Q: What does HSE06 give for Zn3Mg2SSe4 (space group #160) ((10-10)-plane biaxial strain: -1.5%)?
A: The calculated band-gap energy is 2.72 eV.

Q: What does PET-OMat-S (machine-learned potential) give for Cd2LaAuTe4 (space group P2/m) (remark: without LO-TO splitting)?
A: The ω_max(Γ) is 148 cm-1.

Task: estimate the r²SCAN+D3(BJ) result for C7H3AtN4 (space group #4) (pressurized to 1.5 GPa).
Answer: a-axis length 4.204 angstrom, b 6.821 angstrom, lattice parameter c 12.96 angstrom, crystallographic density D_x 3.209 g/cm³, average nearest-neighbor distance 1.269 angstrom and average At-site bond length (first coordination sphere) 2.178 angstrom

Q: What does PET-OMat-S (machine-learned potential) give for Al3GaP2Sb2 (space group #8) ((001)-plane biaxial strain: +1%)?
A: The strain energy E_s is 1.737 meV/atom and the average in-plane stress (tensile positive) is 1.071 GPa.

Q: What does r2SCAN give for InNiCoSb (space group #51)?
A: The magnetic moment is 0.25 μ_B/atom.

Task: estimate the r2SCAN result for Ca2ZrO2Se2 (space group I4/mmm).
Answer: formation energy per atom -2.75 eV per atom

Q: What does r2SCAN give for ZrIrCo4 (space group F-43m)?
A: The volume per atom is 12.9 Å3/atom.

Q: What does MS0 give for Mg2Ti5 (space group #12) (+2.25% uniaxial strain parallel to [010])?
A: The near-Fermi-level density of states (DOS, window half-width ≈ 0.2 eV) is 1.252 states/eV per atom.

Task: estimate the HSE06 result for ZnN6 (space group C2) (-1% biaxial strain in the (001) plane).
Answer: volume per atom 14.7 Å3/atom

Task: estimate the r2SCAN result for Cd3BN3 (space group #123).
Answer: bulk elastic modulus 118 GPa

Task: estimate the TM result for MgHg3S4 (space group R3m).
Answer: formation energy per atom -0.45 eV per atom

Q: What does PET-OMat-S (machine-learned potential) give for AlMn8 (space group #139)?
A: The volume per atom is 11.4 Å3/atom.

Q: What does PET-OMat-S (machine-learned potential) give for Sn2Pb3Se5 (space group #139)?
A: The formation energy per atom is -0.51 eV per atom.

Q: What does PBEsol+DMFT give for CoCaSr2S6 (space group #14) (lattice fixed to that of Sr2CaIrS6)?
A: The highest long-lived on-site d-electron moment in the paramagnetic (PM) phase is 0.913 μB, the maximum instantaneous local moment of a d shell is 1.549 μB and the quasi-particle mass in units of the bare band mass is 2.378.

Q: What does PBEsol give for CoTlF3 (space group #123) (remark: doubtful: it relaxed to a cell whose proportions differ from the given one's by over 8%)?
A: The volume per atom is 13.6 Å3/atom.

Q: What does PET-OMat-S (machine-learned potential) give for Hg3ZnSTe3 (space group R3m) (remark: without LO-TO splitting)?
A: The ω_max(Γ) is 231 cm-1.